Calculated properties

Crystal	Symmetry	Case	Functional	Mean distance to the nearest neighbour [Å]	Distance between the film's outermost nuclei [Å]	Shortest distance between two atoms [Å]
ZrMoN2	P-6m2	(11-20) surface, 6.0 Å film	PBEsol	2.062	4.594	1.988
(11-20) CSiW2 surface	P-6m2, #187	film 8.9 angstroms in thickness	PBEsol	2.206	7.655	1.993
(11-20) CaIn2P2 surface	P63/mmc, #194	film 8.0 angstroms in thickness	PBEsol	2.566	6.209	2.452
InGa3As3Sb	Cm	(010) surface, 6.2 Å film	PBEsol	2.497	4.902	2.415
(010) CuGaSSe surface	Cc, #9	film 11.5 angstroms in thickness	PBEsol	2.290	10.25	2.194
(11-20) IrRu surface	R-3m, #166	film 8.1 angstroms in thickness	PBEsol	2.569	6.480	2.541
FeB-type YNi	Pnma	(010) surface, 10.3 Å film	PBE	2.609	8.117	2.396
(0001) β-silicon nitride surface	-	film 4.4 angstroms in thickness	PBEsol	1.671	3.617	1.614